Calculated properties

compound & space group & method & remark & absorption threshold for vertical transitions at α = 1 μm⁻¹ [eV] & theoretical absorption onset energy minus bandgap [eV] & absorption threshold for vertical transitions at α = 10 μm⁻¹ [eV] & direct optical absorption coefficient α at λ = 589 nm [per μm] & ideal PCE at 0.5 μm absorber thickness (direct transitions only) [%] \\
\hline
C3H5LiO2 & P21/c & r2SCAN+rVV10 shifted to the HSE06 gap & - & 7.15 & 0.08 & 7.34 & 0.00 & 0.0 \\
K3Cm(AsO4)2 & P21/m & r2SCAN shifted to the HSE06 gap & - & 5.98 & 0.38 & 6.94 & 0.00 & 0.0 \\
C15H10Cl3NO2 & No. 2 & r2SCAN+rVV10 shifted to the HSE06 gap & - & 3.51 & 0.08 & 3.51 & 0.00 & 1.2 \\
Cl8 Rb2 Th1 & No. 12 & r2SCAN+rVV10 shifted to the HSE06 gap & - & 4.48 & 0.13 & 4.72 & 0.00 & 0.0 \\
Br4 Pb1 Ra1 & No. 123 & r2SCAN+rVV10 shifted to the HSE06 gap & - & 3.70 & 0.20 & 4.82 & 0.00 & 0.5 \\
F6 Ga1 In1 Pb1 & No. 149 & r2SCAN shifted to the HSE06 gap + spin-orbit coupling & - & 4.10 & 0.19 & 4.13 & 0.00 & 0.0 \\
RbNaO & P4/nmm & r2SCAN shifted to the HSE06 gap & - & 3.81 & 0.14 & 4.52 & 0.00 & 0.2 \\
BaSr2Si3O9 & P-1 & r2SCAN shifted to the HSE06 gap & - & 7.08 & 0.82 & 7.83 & 0.00 & 0.0 \\
CaMnF4 & P4/nbm & r2SCAN+U shifted to the HSE06 gap & - & 7.33 & 1.21 & 8.77 & 0.00 & 0.0 \\
Cm2O2(SO4) & No. 15 & r2SCAN shifted to the HSE06 gap & - & 6.18 & 0.24 & 6.31 & 0.00 & 0.0 \\
orthorhombic HoCrO3 & - & r2SCAN+U shifted to the HSE06 gap & 4f levels left out & 4.67 & 0.24 & 5.28 & 0.00 & 0.0 \\
Cl6 Co1 Tc1 & No. 12 & r2SCAN+U+rVV10 shifted to the HSE06 gap & - & 3.06 & 0.09 & 3.25 & 0.00 & 4.0 \\
NH4CsF2 & Pnma & r2SCAN shifted to the HSE06 gap & - & 8.02 & 0.30 & 8.81 & 0.00 & 0.0 \\
Mn1 O6 Sr2 W1 & No. 14 & r2SCAN+U shifted to the HSE06 gap & - & 3.29 & 0.21 & 3.44 & 0.00 & 2.3 \\
Bi1 K3 O6 Y2 & No. 12 & r2SCAN shifted to the HSE06 gap & - & 4.30 & 0.03 & 4.34 & 0.00 & 0.0 \\
CsAlP2Se4S3 & C2 & r2SCAN+rVV10 shifted to the HSE06 gap & - & 3.13 & 0.14 & 3.33 & 0.00 & 3.6 \\